DFT results

[DD-RSH-CAM] 2H-WSe2, rhenium substitutional on tungsten (Re_W): d_min(Re–Se), q = +1 = 2.50 Å, Δr(Re) from the lattice site, q = +1 = 0.00 Å, d_min(Re–Se), q = 0 = 2.47 Å, Δr(Re) from the lattice site, q = 0 = 0.17 Å, d_min(Re–Se), q = -1 = 2.44 Å, Δr(Re) from the lattice site, q = -1 = 0.32 Å